First-principles data

| compound | space group | case | method | remark | result |
|---|---|---|---|---|---|
| gaseous Y(CH3CH(CH3)O)Cl2 | - | - | ωB97X-D3(BJ) | - | μ_tot 3.56 D |
| sphalerite zinc monoselenide | - | P dopant on a Se site (P_Se), q = -1, defect density 1×10²⁰ cm⁻³, without phonon-carrier scattering | r2SCAN + T-matrix and Boltzmann transport | this method missed its lab check on dopants that give free carriers | lattice thermal conductivity κL at room temperature in the mass-only approximation for defect scattering 17.2 W/m-K |
| tetragonal barium metatitanate | - | Pd dopant on a Ti site (Pd_Ti), chemical potentials referenced to the elemental phases | rev-vdW-DF2 with HSE06 band edges | the perfect host is probably unstable at 0 K; not checked against measurements | formation energy for EF in the middle of the band gap 8.72 eV; thermodynamically stable charge state at EF = E_VBM + Eg/2 0.00 e |
| monoclinic HfO2 | P21/c | C on O's site next to La on Hf's site, charge 0, at a 4-fold site of O, C1 symmetry, local vibrational mode: the 2nd highest of 2, an asymmetric Hf-C-Hf stretch | RPBE at r2SCAN's lattice | its lab check passed, but had no case like this; may lie within the host's longitudinal optical band | harmonic frequency 820 cm^-1 |
| reaction Si(CH3)2(N(CH3)2)* → Si(CH3)(N(CH3)2)* + CH3* on W(110) | - | - | harmonic transition-state theory on r2SCAN+rVV10//rev-vdW-DF2 | the same calculation in rev-vdW-DF2 missed its lab check on barriers | 200 °C forward rate constant, log10(k/s⁻¹) 7.2; 300 °C forward rate constant, log10(k/s⁻¹) 8.3; 400 °C forward rate constant, log10(k/s⁻¹) 9.0; log10 of the site-normalized backward rate constant in s⁻¹ at unit coverages, 300 °C 1.2 |
| amorphous In-Ga-Zn oxide (In:Ga:Zn = 1:4:1) | - | Ga atom (bonded to 4 O; 3.10 Å from the defect) at interstitial H (charge +1; as a hydroxyl; nearest metals Ga at 2.3 Å, Ga at 2.4 Å, Zn at 2.5 Å, Zn at 2.6 Å and Ga at 3.1 Å) | r2SCAN | such values missed their lab check; a learned potential made the glass | ⁷¹Ga NMR quadrupolar coupling parameter C_Q -18.5 MHz; EFG asymmetry parameter η 0.77 |
| reaction RhCl(CO)2* → RhCl(CO)* + CO* on Si-terminated MnP-type RhSi(011) (axes b < a < c) precovered with 12.6 H per nm² | - | slab area 1.58 × 10⁻¹⁴ cm² per cell | r2SCAN+rVV10//rev-vdW-DF2 | the same calculation in rev-vdW-DF2 missed its lab check on clean surfaces' barriers; the layer rearranges into a higher form than its reference, and a lower one may exist; it may split as it lands; the barrier may be too high, as the path starts above the reactants' lowest state; the saddle has no imaginary mode on a rigid slab | intrinsic activation energy of the surface step, from the adsorbed reactant 1.50 eV |
| amorphous ternary oxide containing gallium and zinc in a mole ratio of 2 to 1 | - | O atom (bonded to 2 Ga and 1 Zn at 1.82 to 1.99 Å) (the higher in coupling of 2 such), melt-quench model no. 6, without defects | LAK on r2SCAN geometries | such values missed their lab check; a learned potential made the glass | C_Q (e²qQ/h) of ¹⁷O 5.21 MHz |
| tetragonal iridium(IV) oxide (IrO2) | P4_2/mnm | S trapped at a vacancy of Ir, nearest neighbors of S: 3 O | RPBE on rescaled r2SCAN geometries | not checked against measurements | vacancy trapping energy of interstitial sulfur neglecting zero-point energy (positive when trapping is favorable) 4.07 eV; vacancy trap binding energy for the sulfur interstitial (attraction positive, r2SCAN ZPVE included) 4.09 eV |
| α-cristobalite SiO2(101) with a single-silanol density of 4.9 nm⁻² | - | band of the Hf-Cl stretch of Cl bonded to Hf (one mode per cell) at the reacting site after the step B-O-H* + HfCl4 → B-O-HfCl3* + HCl (earlier: BCl3 binds at O-H and loses Cl as HCl, then H2O replaces the grafted group's Cl with OH, releasing HCl (twice)), computational cell 1.6 nm² in area | r2SCAN+rVV10 | the product may have lower forms | average length of the stretching bonds 2.402 Å; interatomic force constant along the bond axis, from the Cartesian Hessian 9.7 eV/Å² |
| a-In–Ga–Zn–O with cation ratio In:Ga:Zn = 5:1:6 | - | O atom (bonded to 3 In and 1 Zn at 2.08 to 2.40 Å), melt-quench model no. 7, without defects | LAK on r2SCAN geometries | such values missed their lab check; a learned potential made the glass | C_Q (e²qQ/h) of ¹⁷O 3.38 MHz |
| a shorted capacitor of tetragonal (P4mm) BaTiO3 (001) on SrO-ended SrRuO3(001) and under SrO-ended SrVO3(001) | - | 17 cation planes thick, ending in TiO2, cubic perovskite SrRuO3 and cubic perovskite SrVO3 strained to fit the film, abrupt single-domain model, polarized away from the top interface | PBEsol on r2SCAN+rVV10 geometries | not checked against measurements; sensitive to spin; a band edge is near the Fermi level in r2SCAN+rVV10, so carriers may spill into the film | out-of-plane electric field Ez inside the film (negative if antiparallel to P) -1.1 MV/cm |
| hafnon (hafnium(IV) silicate) | - | Mn dopant on a Hf site (Mn_Hf), charge +1, spin 2, about Cs symmetry, nucleus: Mn with 6 O at 1.89 to 2.10 Å, part of the defect and with the most spin | HSE06 | not checked against measurements; the ground state is unsure | e²Qq/h (⁵⁵Mn) -28.7 MHz; EFG asymmetry parameter η 0.75 |
| rutile SnO2(110) fluorinated to a coverage of 9.3 F atoms/nm² | - | reaction Sn* + F* + C2H6(g) → Sn(C2H5)* + HF(g) at a top Sn atom (originally bonded to 5 O and 1 F), periodic surface cell, 1.29 nm² in area | RPBE//r2SCAN+rVV10 | not checked against measurements; a state may be metastable; sensitive to the slab's thickness | reaction energy of the ligand uptake step 0.68 eV |
| interstitial Ga near the interface of amorphous HfO2 on amorphous In3GaZn2O8 | - | 0.0 Å into the amorphous In3GaZn2O8 from interface 2, bonded to 4 O at charge +3, bonded to 1 Ga + 3 O at charge +1 | r2SCAN | one site in one model; one charge is only metastable; includes a wider rearrangement of the stack; not converged with the cell's size; the same calculation in HSE06 missed its lab check | trap energy ET − EV for the +3/+2 transition, with respect to the a-In3GaZn2O8 valence band 3.21 eV; trap energy ET − EV for the +3/+1 transition, with respect to the a-In3GaZn2O8 valence band 2.31 eV |
| Ag guest atoms at the symmetric (10-13)[1-210] tilt boundary of hcp Ru | - | on Ru sites, solute coverage 2.25 atoms/nm² | r2SCAN | - | minimum Ag-Ru distance 2.70 Å; Bader charge qB of the Ag impurity -0.09 e; grain boundary expansion relative to the clean boundary, measured along the boundary normal 0.06 Å |
| ordered Hf0.5Zr0.5O2 | Pc | C dopant on an O site (C_O), O site, 2 Hf + 2 Zr neighbours at a mean 2.19 Å, net moment 0 μB at charge +2 and 1 μB at charge +1, metastable form at charge +2 | HISS + one-dimensional multiphonon theory with HSE06 coupling | one charge is never the lowest (negative U); other routes probably dominate; depends on where the coupling is taken; such values missed their lab check badly, and real capture can be far faster | electron trapping cross-section at room temperature, direct multiphonon mechanism, trap charge +2 before capture 9.4e-20 cm² |
| amorphous In-Ga-Zn oxide (In:Ga:Zn = 2:1:1) | - | O atom (bonded to 3 In and 1 Zn; 2.73 Å from the defect) at an O vacancy holding one H (charge +1; as H on metal; the missing O was bonded to 1 In and 2 Ga; nearest metals Ga at 1.7 Å, Ga at 2.2 Å, In at 2.3 Å, In at 3.0 Å and Zn at 3.4 Å) | HSE06 on r2SCAN geometries | such values missed their lab check; a learned potential made the glass | C_Q (e²qQ/h) of ¹⁷O -0.95 MHz |
| gas-phase oxidative addition TaHCp2 + Si2H6 → TaH(SiH3)2Cp2 | - | - | ωB97X-D3(BJ) | - | entropy change of the reaction at 298 K and 1 bar -203.2 J/(mol K); ZPE correction to ΔH_rxn 18.6 kJ mol⁻¹ |
| Cl diffusion along the Σ13 (431)[-111] symmetric tilt grain boundary in fcc Cu | - | - | RPBE | the same calculation in r2SCAN missed its lab check | activation energy for diffusion along [-111] (including any defect formation energy) 1.11 eV; activation energy for diffusion along [2-57] (including any defect formation energy) 1.11 eV |
| gas-phase ligand-exchange reaction SnH2Cl2 + SiH4 → SnH3Cl + SiH3Cl | - | - | transition-state theory with Eckart tunneling on CCSD(T)//ωB97X-D3(BJ) | not checked against measurements; its basis overbinds saddles with such heavy atoms, so the barrier is probably too low | common logarithm of the high-pressure limiting rate coefficient in cm³ molecule⁻¹ s⁻¹ at 100 °C -32.9; common logarithm of the high-pressure limiting rate coefficient in cm³ molecule⁻¹ s⁻¹ at 200 °C -28.7; common logarithm of the high-pressure limiting rate coefficient in cm³ molecule⁻¹ s⁻¹ at 300 °C -25.9; common logarithm of the high-pressure limiting rate coefficient in cm³ molecule⁻¹ s⁻¹ at 400 °C -23.9 |
| a-In–Ga–Zn–O with cation ratio In:Ga:Zn = 1:3:2 | - | Zn atom (bonded to 4 O; 3.30 Å from the defect) at an O vacancy (charge +2; the missing O was bonded to 1 In and 2 Ga; nearest metals In at 2.2 Å, Ga at 2.4 Å, Ga at 2.8 Å, Ga at 2.9 Å and Zn at 3.0 Å) | r2SCAN | such values missed their lab check; a learned potential made the glass | zinc-67 quadrupolar coupling C_Q 26.7 MHz; EFG asymmetry parameter η 0.66 |
| breaking of the In-O bond by H3PO4(aq) in indium silicate modeled as the cluster In(OH)2(H2O)-OSi(OH)3 | - | 3 additional explicit water molecules, 1 M etchant, pathway in which the metal first binds the incoming group | PBE0-D3(BJ)/SMD//B3LYP-D4 | this method missed its lab check; includes the metal's uptake of water; the metal may hold too few waters; forms with a further bridge, which can be much lower, were left out | G(product complex) − G(separated reactants) at 25 °C -69.2 kJ mol⁻¹ |
| the reaction Si3H8* + Cl* → SiH3SiH2SiH2* + HCl* on Si-terminated tetragonal WSi2(112) precovered with 8.0 Cl per nm² | - | 1.24 nm² cell | rev-vdW-DF2 | this method missed its lab check on clean surfaces' barriers; the layer has a lower arrangement that the search missed; the barrier may be too high, as the path starts above the reactants' lowest state; the surface itself rearranges; the layer rearranges into a higher form than its reference, and a lower one may exist; may include a further rebuilding of the surface | change in transition-state energy from the clean surface, with both energies relative to the gas 1.48 eV |